First-principles data

3C-SiC, O_C, 3C polytype, charge +1, spin 1/2, about Td symmetry, nucleus: C with 4 Si at 1.88 to 1.89 Å, 3.5 Å from the atom with the most spin, mean of 12 alike | r2SCAN on HSE06 geometries (remark: the cell is far too small for this state) | net spin on the atom (in its Voronoi cell): 0.002 electrons
As dangling bond (backed by one Al, one Ga and one In) near the interface of Al2O3 on As-terminated In0.5Ga0.5As(001), 1.0 Å into the In0.5Ga0.5As from interface 2, the lower As-terminated (001) face of In0.5Ga0.5As against Al2O3, total charge 0, reaction: As-H + H2O → As-OH + H2 | r²SCAN (remark: one path at one site in one model; an end point may not be fully relaxed; the end is hardly a minimum; more than one step, with one saddle converged; not checked against measurements) | reverse barrier: 0.02 eV
single Cu adatom on bare rutile TiO2(110) | transition-state theory on r2SCAN+rVV10 (remark: this method missed its lab check on barriers; the program warned about an electronic state; may depend on the cell and k-mesh; depends on the slab's thickness) | rate per path of hopping in the second easiest direction (25 °C): 3.5e-10 s⁻¹ | rate per path of hopping in the second easiest direction (100 °C): 1e-05 s⁻¹ | rate per path of hopping in the second easiest direction (250 °C): 1.3 s⁻¹ | rate per path of hopping in the second easiest direction (400 °C): 890 s⁻¹
Si-O bond breaking by HF(aq) plus H3O⁺(aq) in SiO2 modeled as a Si(OH)3-OSiH3 cluster, associative mechanism, 3 additional explicit waters, preformed etchant complex at 1 mol/L | r2SCAN-D4/SMD//B3LYP-D4 (remark: this method missed its lab check) | Gibbs energy of the reactant complex relative to the separated reactants (25 °C): 21.4 kJ/mol | Gibbs energy of the first transition state relative to the separated reactants (Si-F forms and H transfer, 25 °C): 60.1 kJ/mol | Gibbs energy of the first intermediate relative to the separated reactants (adduct, 25 °C): 40.5 kJ/mol | Gibbs energy of the second transition state relative to the separated reactants (H transfer, 25 °C): 41.0 kJ/mol | Gibbs energy of the second intermediate relative to the separated reactants (adduct, 25 °C): 39.2 kJ/mol | Gibbs energy of the third transition state relative to the separated reactants (Si-O breaks, 25 °C): 43.6 kJ/mol